Simulation summary

When Sr3CaBi6 (space group C2, monoclinic) is calculated with DFT (PBEsol), the longitudinal speed of sound in a polycrystal is 2.835 km/s, the transverse speed of sound in a polycrystal is 1.494 km/s and the elastic Debye temperature is 154.0 K.

We ran PET-OMat-S (machine-learned potential) on MgTiNi2 (space group Fm-3m) and found that its longitudinal speed of sound in a polycrystal is 5.757 km/s, its transverse speed of sound in a polycrystal is 2.949 km/s and its elastic Debye temperature is 412.2 K.

We ran PET-OMAD-S (machine-learned potential) on ZrAuAl (space group F-43m, cubic) and found that its longitudinal speed of sound in a polycrystal is 4.938 km/s, its transverse speed of sound in a polycrystal is 2.615 km/s and its elastic Debye temperature is 318.6 K.

We ran DFT (PBEsol) on KScTeSe (space group P1, triclinic) and found that its longitudinal speed of sound in a polycrystal is 3.961 km/s, its transverse speed of sound in a polycrystal is 2.303 km/s and its elastic Debye temperature is 249.7 K.

We ran DFT (PBEsol) on TaMoGe2Si2 (space group C2/m, monoclinic) and found that its longitudinal speed of sound in a polycrystal is 6.530 km/s, its transverse speed of sound in a polycrystal is 4.063 km/s and its elastic Debye temperature is 545.6 K.

When Rh4Sb3AsSe4 (space group R3, rhombohedral) is calculated with DFT (PBEsol), the longitudinal speed of sound in a polycrystal is 5.280 km/s, the transverse speed of sound in a polycrystal is 2.988 km/s and the elastic Debye temperature is 370.7 K.

We ran PET-OMat-S (machine-learned potential) on LaSrMgIn (space group F-43m, cubic) and found that its longitudinal speed of sound in a polycrystal is 3.430 km/s, its transverse speed of sound in a polycrystal is 1.920 km/s and its elastic Debye temperature is 199.1 K.

When Rb2ZrI6 (space group Fm-3m) is calculated with PET-MAD-S 1.6 (machine-learned potential), the longitudinal speed of sound in a polycrystal is 1.863 km/s, the transverse speed of sound in a polycrystal is 0.863 km/s and the elastic Debye temperature is 82.24 K.